Simulation summary

Task: estimate the r2SCAN meta-GGA result for the (101) surface of Hf5RhSb2 (space group I4/mcm) (9.8 Å film).
Answer: electronic density of states near the Fermi level (within about 0.2 eV) 0.856 states/eV per atom

Task: estimate the HISS result for the (010) surface of orthorhombic Ag2CaF8Ge (space group Cmmm) (film thickness 3.8 Å).
Answer: ionisation energy 8.45 eV

Q: What does GAM give for neutral v(Al) in tetragonal ordered In0.25Ga0.5Al0.25P (space group I-4) (40-atom supercell)?
A: The net μ_spin per cell is 3.002 μB and the highest spin magnetic moment among all atomic sites is 0.282 μB.

Q: What does DFT-LDA give for the (101) surface of tetragonal Al4HfTi2 (space group I4/mmm) (film thickness 16.6 Å) (remark: doubtful: it includes the strain energy of another functional's geometry)?
A: The surface energy per unit area is 1.95 J m⁻².

Task: estimate the TM result for monoclinic Au4Mg4Pd5 (space group C2/m) (remark: doubtful: it includes the strain energy of another functional's geometry).
Answer: formation energy -0.46 eV/atom

Q: What does r2SCAN meta-GGA give for Mn substituting for Fe (site 2 of 2) in angelellite (Fe4As2O11) (space group P-1) (1 in 8) (remark: not the ground state)?
A: The net μ_spin per cell is 39 μB and the highest spin magnetic moment among all atomic sites is 4.043 μB.

Q: What does BEEF-vdW give for Co substituting for Rh in Ir2RhGa4 (space group I4/mmm) (1 in 4) (remark: doubtful: it includes the strain energy of another functional's geometry)?
A: The substitution energy is 0.92 eV.

Task: estimate the WC result for L12 NbRu3 (space group Pm-3m).
Answer: electronic density of states near the Fermi level (within about 0.4 eV) 1.091 states/eV per atom

Q: What does DFT (PBEsol) give for Ag(Sr) in monoclinic Sc2SrTe4 (space group P21/m) (1 of 4 replaced)?
A: The substitution energy is 3.93 eV.

Task: estimate the TM result for orthorhombic ordered Mg0.5Hg0.5Se (space group Pna21).
Answer: theoretical energy band gap 1.07 eV

Q: What does SevenNet-l3i5 (machine-learned potential) give for Ge substituting for Te (site 1 of 5) in Ga7Te10 (space group R32) (1 in 20)?
A: The substitution energy is 1.28 eV.

Task: estimate the HSE06 hybrid DFT result for neutral v(Al) in orthorhombic ordered Sc0.5Al0.5N (space group Pmc21) (32-atom supercell, elemental reference states) (remark: doubtful: it includes the strain energy of another functional's geometry).
Answer: E_form 7.16 eV

Q: What does v2-sregTM give for tetragonal AlCaMgPt2 (space group I-4m2)?
A: The electronic density of states near the Fermi level (within about 0.2 eV) is 0.405 states/eV per atom.

Q: What does r2SCAN meta-GGA give for Ir(Ti) in 1T-titanium disulfide (space group P-3m1) (1 of 9 replaced) (remark: doubtful: it includes the strain energy of another functional's geometry)?
A: The substitution energy is 3.79 eV.

Task: estimate the HSE06 hybrid DFT result for trigonal dizirconium carbide (space group P-3m1).
Answer: volume per atom 17.3 Å³/atom

Q: What does HSE06 hybrid DFT give for tetragonal MgNiSc2 (space group P4/mmm)?
A: The theoretical energy band gap is 0.00 eV.